First-principles data

Compound	Symmetry	System	Theory	Density of states within about 0.4 eV of the Fermi level [states/eV per atom]
tungsten arsenide WAs2	C2/m	Ir_W, site fraction 1/12	PBEsol	0.382
Mg3Y2Cu	R-3m	neutral Y vacancy, 24-atom cell	SOGGA11	0.945